Calculations on a 2D form of C₃N₂H₄I in C2/m, No. 12 (2 layers thick) with HSEsol yield a theoretical minimum vertical band gap of 3.702 eV.
With DFT (r2SCAN), we obtain for a (11-20)-oriented Ga₂PSb surface in P3m1, No. 156 (4.1-Å-thick slab) a theoretical minimum vertical band gap of 1.870 eV.
With hybrid DFT (HSE06), we obtain for the (010) surface of Cd2Zn3Se2Te3 in Cm (6.4 Å film) a theoretical minimum vertical band gap of 2.469 eV.
With DFT (PBEsol), we obtain for a (001)-oriented Ba₂N₃P surface in P-1, No. 2 (6.3-Å-thick slab) a theoretical minimum vertical band gap of 0.708 eV.
With rev-vdW-DF2, we obtain for a 2D form of PtS₆Sn₂ in C2/m, No. 12 (2 layers thick) a theoretical minimum vertical band gap of 1.612 eV.
Calculations on OII-HfO₂ with hybrid DFT (HSE06) yield a theoretical minimum vertical band gap of 5.012 eV. In experiments on HfO2 (phase not stated), the smallest direct gap is 5.9 eV.
With hybrid DFT (HSE06), we obtain for Ag3BrI2 in Imm2 a theoretical minimum vertical band gap of 2.426 eV.
Calculations on a (010)-oriented InN₃Sc₂ surface in Pmmn, No. 59 (9.1-Å-thick slab) with HSEsol yield a theoretical minimum vertical band gap of 2.479 eV.
Calculations on a (110)-oriented ClF₃PdRb₂ surface in Amm2, No. 38 (3.5-Å-thick slab) with r2SCAN+SOC yield a theoretical minimum vertical band gap of 2.411 eV.
With DFT-LDA, we obtain for a (11-20)-oriented C₂ScSe₂Y₃ surface in P3m1, No. 156 (9.1-Å-thick slab) a theoretical minimum vertical band gap of 0.383 eV.
Calculations on In₅P₄Sb in Imm2, No. 44 with hybrid DFT (HSE06) yield a theoretical minimum vertical band gap of 0.675 eV.
Calculations on the (010) surface of Cu2GeO3 in Cc (5.3 Å film) with hybrid DFT (HSE06) yield a theoretical minimum vertical band gap of 2.403 eV.